Simulation summary

PET-OMat-S (machine-learned potential) predicts that Ba3Na3P2Sb (space group P-62m) (remark: without LO-TO splitting) has a highest-frequency Γ mode without LO–TO splitting of 190 cm^-1.